Computed values

Sc2Ru3Co (space group R-3m) by PBEsol+SOC -> theoretical Eg 0.00 eV
D022 NbPd3 (space group I4/mmm, No. 139), (001) in-plane biaxial strain of -2.4% by r²SCAN (remark: doubtful: the average over energy may be far from the value at the Fermi level itself, and can even change the other way) -> DOS within ~0.2 eV of EF 0.455 states/eV per atom
monoclinic Mg3Sn3Se4Te2 (space group C2/m, No. 12) by SevenNet-0 (machine-learned potential) -> minimum optical phonon frequency ω_min at the Γ point (imaginary modes negative) -62.14 cm-1
tetragonal BaZrO3 (barium zirconate) (space group I4/mcm, No. 140), [110]–[001] shear strain: +4.5% by r²SCAN -> energy difference ΔE with respect to the unstrained lattice 8.297 meV per atom, shear stress component 4.049 GPa